Ca3Ag2Sn4 [#12] | r²SCAN | reflectance (λ = 450 nm): 54 % | reflectance (λ = 550 nm): 47 % | reflectance (λ = 633 nm): 44 % | reflectance (λ = 650 nm): 43 %
Mg3Zr4 [I4/mmm] | r²SCAN | heat of formation: -0.01 eV per atom
V5Ru2 [#12] | r²SCAN | elastic modulus c44: 88.0 GPa | elastic modulus c55: 112 GPa | elastic modulus c66: 90.6 GPa | elastic modulus c15: -26.5 GPa | elastic modulus c25: -3.6 GPa | elastic modulus c35: 26.1 GPa
SrMg5In2 [#71] | r²SCAN | reflectance (λ = 450 nm): 70 % | reflectance (λ = 550 nm): 68 % | reflectance (λ = 633 nm): 67 % | reflectance (λ = 650 nm): 67 %
Pd8Ge2Bi [C2/m] | r²SCAN | unscreened Drude plasma energy: 4.74 eV | lowest bare plasma energy over all polarisations: 4.07 eV | −Re(ε)/Im(ε) at a wavelength of 633 nm: 0.28 | solar absorptance of an opaque sample: 37 % | VLT (10 nm film): 27 % | width of the hyperbolic frequency range: 0.00 eV
Tb4PtGa12 [#229] | r²SCAN | average Tb Bader charge: 1.42 e | average Pt Bader charge: -1.28 e | average Ga Bader charge: -0.37 e
Hf3NbC4 [#65] | r²SCAN (remark: metallic, and in good metals electrons carry most of the heat) | electronic thermal conductivity from the Wiedemann–Franz law at 300 K: 44 W/mK | B/G ratio: 1.27 | P-wave velocity V_P: 6.84 km/s | shear wave velocity: 4.24 km/s | average speed of sound: 4.68 km/s | Debye characteristic temperature: 606 K | minimum lattice thermal conductivity κ_min: 1.6 W/mK
Ag2WSe4 [#121] | r2SCAN+rVV10 | electron effective mass m_n* (density of states): 1.9 m_0 | N_c at 300 K: 6.5e+19 per cm³ | energy offset of the second conduction band from the first: 0.02 eV | hole effective mass: 1.1 m_0 | m*_DOS,h: 3.2 m_0 | VB effective density of states at 300 K: 1.4e+20 per cm³